Computed values

compound & system & method & remark & result \\
\hline
complex of one oxygen vacancy and 2 hydrogen atoms near the a-Al2O3/a-In3GaZn2O8 interface & 0.4 Å into the amorphous Al2O3 from interface 1 & HISS & one site in one model; a metastable level in HSE06; the passivant doesn't stay bonded at the defect; the same calculation in HSE06 missed its lab check & (+3/+2) charge transition level above the VBM of amorphous In3GaZn2O8 1.08 eV \\
near-interfacial V_O defect with one N atom added, a-HfO2 on a-In3GaZn2O8 & 0.0 Å into the amorphous HfO2 from interface 2 & r²SCAN & one site in one model; the glass itself may hold the carrier; includes a wider rearrangement of the stack; the same calculation in HSE06 missed its lab check & (+4/+3) charge transition level above the VBM of amorphous In3GaZn2O8 0.28 eV; (+3/+2) charge transition level above the VBM of amorphous In3GaZn2O8 0.43 eV; (+2/-1) charge transition level above the VBM of amorphous In3GaZn2O8 1.11 eV \\